At the DFT-HSE06 level, MoPt6Ta (space group P-6m2, #187) (remark: doubtful: it includes the strain energy of another functional's geometry) shows a ΔH_f of -0.57 eV/atom.
According to DFT (LDA), trigonal GeSb4Te7 (uniaxially strained by +1.6% along [1-100]) has a strain energy of 1.442 meV atom⁻¹ and a uniaxial stress (tension positive) of 0.983 GPa.
According to DFT-PBEsol, PtTa4 (space group I4/m, #87) has a cell volume per atom of 17.1 Å3/atom.
According to DFT-PBEsol, BiIO6Rb2 (space group Fm-3m, #225) (remark: doubtful) has an average high-frequency dielectric constant of 5.840 and a direction-averaged n(0) of 2.417.
According to DFT (LDA), SnSi3 (space group C2/m) has a cell volume per atom of 22.5 Å3/atom.
According to DFT-r2SCAN, BeHgP4Si2 (space group I-4, #82) (remark: without LO-TO splitting) has a highest-frequency Γ mode without LO–TO splitting of 524 cm^-1.
At the r2SCAN+D3(BJ) level, PtN2O2 (space group R-3m) shows a cell volume per atom of 13.4 Å3/atom.
According to DFT-r2SCAN, Co2PdPtNi8 (space group C2/m) has an average distance d_avg from Pd to the 12 nearest atoms of 2.552 Å and an average distance d_avg from Pt to the 12 nearest atoms of 2.552 Å.